formula & symmetry & case & theory & κ$_{L}$,c(300 K) from DFT (r2SCAN) + phonon BTE [W m-1 K-1] \\
\hline
Cd$_{2}$GeSiP$_{4}$ & #82 & temperature: 300 & r²SCAN+rVV10 & 12.04 \\